Zr2NbGe2 (space group Immm); DFT (r2SCAN); shear elastic modulus: 74 GPa; E: 188 GPa
LiAcMo6Se6S2 (space group P1); hybrid DFT (HSE06); theoretical E_g^dir: 1.74 eV
Ta2ReCo (space group Fm-3m); DFT (r2SCAN); magnetization M: 0.42 μB/atom
thorium diarsenide (ThAs2) (space group Pnma); DFT (r2SCAN); theoretical energy gap: 0.00 eV
Li4Mg2GeSi3Te4S8 (space group P1); DFT (r2SCAN); E_f: -0.94 eV/atom
Zn4In3GaAs4Te4 (space group P1); G0W0 with spin-orbit coupling; theoretical energy gap: 1.19 eV
ThTa2 (space group P63/mmc); DFT (r2SCAN); magnetization M: 0.00 μB/atom
Ti3Mo2Ru2 (space group R-3m), (11-20) surface; DFT (r2SCAN); work function φ: 4.42 eV
Ti4Ta2Ge3C4 (space group P-6m2); DFT (r2SCAN); ρ_calc: 7.99 g/cm3; formation energy ΔE_cp relative to the most competing phases: -4 meV per atom; cohesive energy: 6.69 eV/atom; N(E_F): 0.29 per eV per atom
La4GeN2 (space group Cmcm); DFT (r2SCAN); magnetization M: 0.00 μB/atom
HgPtO2 (space group P63/mmc); r2SCAN+rVV10; E_f: -0.42 eV/atom
MnFeCo2 (space group P4/nmm); DFT (r2SCAN); ρ_calc: 8.06 g/cm3; formation energy ΔE_cp relative to the most competing phases: 39 meV per atom; cohesive energy: 4.52 eV/atom; N(E_F): 0.33 per eV per atom